Simulation summary

CaZn2O3 in Imm2 by DFT (r2SCAN) → magnetic moment 0.0 μ_B/atom
monoclinic lithium iron arsenate (LiFeAsO4) in No. 7 by r²SCAN+U → average volume per atom 13 A^3/atom
orthorhombic Li3MgFe4As4 in No. 25 by DFT (r2SCAN) → maximum magnetic moment on an individual atom 2.95 μ_B, saturation magnetic polarisation Js 0.00 T, energy gain of the FM state over the most stable alternative spin configuration -59 meV per magnetic atom
monoclinic Ga5Ge2 in No. 12 by DFT (r2SCAN) → average volume per atom 21 A^3/atom
Sc3O4 in P21/c by DFT (r2SCAN) → magnetic moment 0.0 μ_B/atom
triclinic Bi2MnFeO6 in No. 1 by DFT (r2SCAN) (remark: with spin-orbit coupling) → energy relative to competing phases 47 meV atom⁻¹
tetragonal V3Mn5NiGa3 in No. 119 by DFT (r2SCAN) → shear modulus 61 GPa, elastic modulus 153 GPa
monoclinic Co2Au2O5 in No. 8 by r²SCAN+U → maximum magnetic moment on an individual atom 0.35 μ_B, saturation magnetic polarisation Js 0.00 T, absolute value of the spin polarization at EF 0.00 %, energy gain of the FM state over the most stable alternative spin configuration -11 meV per magnetic atom
monoclinic Si3S4 in No. 5 by r²SCAN+rVV10 → average volume per atom 22 A^3/atom
skutterudite CoAs3 in Im-3 by DFT (r2SCAN) → shear modulus 97 GPa, elastic modulus 231 GPa
tetragonal ZnNiRuO4 in No. 91 by r²SCAN+U → computed direct gap Eg^dir 0.32 eV
PdGa2O3 in Cm by DFT (r2SCAN) (remark: the magnetic order is undecided) → maximum magnetic moment on an individual atom 0.30 μ_B, saturation magnetic polarisation Js 0.02 T, absolute value of the spin polarization at EF 15 %, energy gain of the FM state over the most stable alternative spin configuration 0.0 meV per magnetic atom
orthorhombic YNiIr in No. 74 by DFT (r2SCAN) → ΔEf -0.7 eV atom⁻¹
monoclinic NiPd2O3 in No. 6 by DFT (r2SCAN) → ΔEf -0.7 eV atom⁻¹
LaAuO3 in Pnma by G0W0 with the Bethe-Salpeter equation (from r²SCAN) (remark: estimated for the indirect exciton, with the direct one at 2.14 eV) → computed optical gap E_opt from G_0W_0 plus the Bethe-Salpeter equation 2.03 eV
hexagonal Li3P in P63/mmc by DFT (r2SCAN) → ΔEf -0.8 eV atom⁻¹